1. NiRh₄Zn [#12]: r²SCAN resistivity times mean free path along worst axis 11.4 ×10⁻¹⁶ Ω m², spin polarisation of current -3 %